When Ba3ReN3 (space group P63/m) is calculated with r²SCAN+rVV10, the net magnetic moment μ is 0.00 Bohr magnetons per atom. We ran r²SCAN+D4 on MoO2Cl2 (molybdenum(VI) dichloride dioxide) (space group Cmc2_1) and found that its net magnetic moment μ is 0.00 Bohr magnetons per atom.